Compound & Space group & System & Functional & Remark & Result & observed \\
\hline
ordered Hf₀.₇₅Ti₀.₂₅Sn₂ & P422, tetragonal & - & PET-OMat-S (machine-learned potential) & - & G_VRH 27.96 GPa; VRH Young's modulus 72.41 GPa; highest phonon frequency at q = 0 for the cell used in the calculation 225.7 1/cm; ν (Hill average) 0.295; polycrystalline P-wave velocity 3.337 km/s; v_t (polycrystal) 1.800 km/s & - \\
sodium hexafluorotantalate (NaTaF₆) & Fm3̄m, cubic & - & B3PW91 & - & minimum optical phonon frequency ω_min at the Γ point (imaginary modes negative) 28.67 1/cm & - \\
copper(III) fluoride (CuF₃) & C2/m, monoclinic & - & r2SCAN+D3(BJ) & - & V/N 12.0 Å³ per atom & - \\
Y₃PdAl₃Si₂ (yttrium palladium aluminum silicide) & P6̄2m, hexagonal & - & LDA & - & mean density of states in a window of roughly ±0.2 eV centred on E_F 0.395 states/eV per atom & - \\
GaBAl₄N₆ & Cm, monoclinic & - & PET-OMAD-S (machine-learned potential) & - & E_f -1.18 eV atom⁻¹ & - \\
CoWF₆ (cobalt tungsten fluoride) & R3̄, rhombohedral & in the MnWF₆ lattice & GGA-PBEsol & - & mean NN distance 1.955 angstrom & - \\
alpha-nitrogen & Pa3̄, cubic & P = 3 GPa & vdW-DF3-opt1 & - & V/N 14.9 Å³ per atom & - \\
Be4SO3 & Amm2 & - & HSE & - & V/N 8.8 Å³ per atom & - \\
BaAl₂Se₄ (barium aluminum selenide) & Ama2, orthorhombic & - & GGA-PBEsol & without LO-TO splitting & top zone-centre optical mode 388 1/cm & - \\
ordered AlP₀.₂Sb₀.₈ & R3m, rhombohedral & - & r²SCAN & without LO-TO splitting & top zone-centre optical mode 422 1/cm & - \\
chalcopyrite CdGeAs2 & I-42d & - & HSE & - & computed E_g 0.43 eV & band gap = 0.53 eV (chalcopyrite, 298 K) \\
Ti-Sn compound TiSn & P6₃/mmc, hexagonal & - & HSE & - & minimum optical phonon frequency ω_min at the Γ point (imaginary modes negative) 124.1 1/cm & - \\
SnGeO₃ & R3m, rhombohedral & - & BEEF-vdW & - & E_f -1.29 eV atom⁻¹ & - \\
C₅N₄ & R3c, rhombohedral & P = 1.5 GPa & LC-ωPBE & - & computed lowest direct bandgap 13.29 eV & - \\
Ca₆Te₂S₃Se & C2, monoclinic & - & GGA-PBEsol & doubtful & electron effective mass 0.38 m_0 & - \\
RuSi₂ (ruthenium silicide) & I4/mcm, tetragonal & - & HSEsol & - & V/N 13.6 Å³ per atom & - \\
ordered Ir₂Ge₀.₅Si₀.₅ & P4mm, tetragonal & - & HSE & without LO-TO splitting & top zone-centre optical mode 492 1/cm & - \\
Mg₃BeN₂O & P4/mmm, tetragonal & - & r²SCAN & - & E_f -1.49 eV atom⁻¹ & - \\
Sr₃Ti₂ZrO₉ (strontium titanium zirconium oxide) & P3̄m1, trigonal & - & HLE16 & - & computed E_g 2.18 eV & - \\
Pd-Au-Al compound Pd₂Au₂Al & I4/mmm, tetragonal & - & optB88-vdW & - & computed E_g 0.00 eV & - \\
Cd₃Zn₃SeTe₅ & P3m1, trigonal & ε_[0001] = +3%, uniaxial & Stillinger-Weber (force field) & - & minimum optical phonon frequency ω_min at the Γ point (imaginary modes negative) 28.02 1/cm & - \\
AgCuIn & I4mm & -4.5% biaxial strain in the (100) plane & HSE & - & V/N 17.0 Å³ per atom & - \\
Y-Zn-Al compound YZn₂Al₃ & P6/mmm, hexagonal & - & PET-OMAD-S (machine-learned potential) & - & minimum optical phonon frequency ω_min at the Γ point (imaginary modes negative) 96.36 1/cm & - \\
Cd₄SSeTe₂ & P3m1, trigonal & - & PBEsol+D3(BJ) & - & minimum optical phonon frequency ω_min at the Γ point (imaginary modes negative) 16.89 1/cm & - \\